Calculated properties

r2SCAN+rVV10 predicts that CuNiRhHf (space group Pmmm, #47) has a volume per atom of 13.7 Å³ per atom. PET-OMat-S (machine-learned potential) gives RbK3Na2As2 (space group P3m1) (-2% uniaxial strain along [11-20]) (remark: without LO-TO splitting) a maximum zone-center phonon frequency (no LO-TO splitting) of 164 cm⁻¹. DFT-LDA predicts that SrAl2S4 (space group I422) (-1.6% biaxial strain in the (110) plane) has a volume per atom of 21.6 Å³ per atom. WC gives TiTaSi2As2 (space group P4mm, #99) (using the TaVSi2As2 cell parameters) a calculated bandgap energy of 0.00 eV.